We ran PBEsol ΔSCF on r²SCAN geometries on the vacancy–H complex (V_Cu–H_i) in cuprite dicopper oxide (charge 0, atom: O with 1 H at 1.04 Å and 3 Cu at 1.89 Å, 1.0 Å from the defect) (remark: such values missed their lab check) and found that its core-level O 1s binding-energy shift (relative to the perfect crystal) is 0.81 eV.
We ran r²SCAN ΔSCF on an O atom (neighbours Ga at 1.83 Å (which has 4 O), Ga at 1.85 Å (4 O), Ga at 1.98 Å (5 O)) in a-InGaO (In:Ga = 1:5) (undefected host, quenched structure no. 1) (remark: not checked against measurements; a learned potential made the glass) and found that its core-level O 1s binding-energy shift (relative to its element's mean in the defect-free film) is 0.76 eV.
We ran PBEsol ΔSCF on r²SCAN+rVV10 geometries on an O atom (bonded to C and Hf, and to Cu of the surface; one of 2 alike) of intact adsorbed Hf(OMe)4 on bare (111)-oriented copper surface (areal coverage of 1.14 per square nanometer) (remark: not checked against measurements) and found that its core-level O 1s binding-energy shift (relative to O bonded to C and Hf in gaseous Hf(OMe)4, after adding the adsorbate-free surface's work function) is -0.90 eV.
When a substitutional Cl impurity at the O site (Cl_O) in alpha-aluminium oxide (space group R-3c, rhombohedral) (charge +1, atom: O with 4 Al at 1.77 to 2.05 Å, 3.9 Å from the defect) is calculated with r²SCAN ΔSCF (remark: such values missed their lab check), the core-level O 1s binding-energy shift (relative to the perfect crystal) is 0.72 eV, the initial-state part of the O 1s shift (relative to the perfect crystal) is 0.64 eV and the final-state (screening) part of the O 1s shift (relative to the perfect crystal) is 0.08 eV.